First-principles data

The 1/2⟨110⟩ dislocation with its line perpendicular to the Burgers vector in Cu [Fm-3m, no. 225] (Burgers vector 1/2⟨110⟩, line along ⟨112⟩, glide plane (111), dipole array with cores 22 Å apart) was studied in r2SCAN on PBEsol geometries (remark: not checked against measurements), where its line energy (core and elastic parts) equals 0.577 eV/Å.